DFT results

[anisotropic Eliashberg theory in r2SCAN] CNbTi2 [C2/m]: anisotropic Eliashberg Tc with the r2SCAN functional (incl. SOC correction, if any) = 4.6 K
[r2SCAN+rVV10] Ca2Ga2H2O8Si(100) surface [I-42m]: surface formation energy = 1.14 J m⁻²
[the Boltzmann equation for a metal (r2SCAN, scaled by Ziman's formula, with PBEsol's spin-orbit correction)] Au4MgSc3 [R-3m]: electrical resistivity due to phonon scattering at 77 K in the Ziman approximation, using r2SCAN with any correction for spin-orbit interaction = 10.65 micro-ohm cm
[PBEsol] cubic AsBaPt: minimum eigenvalue of the electron-phonon resistivity tensor ρe-ph at room temperature = 148.29 micro-ohm cm, ρ_max/ρ_min over crystal directions = 1.00, phonon-limited electrical resistivity at 77 K from the Ziman formula = 29.55 micro-ohm cm, temperature coefficient of the phonon-limited resistivity at room temperature = 0.348 % per K, Drude relaxation time at room temperature = 14.3 fs, PBEsol plasma energy = 1.52 eV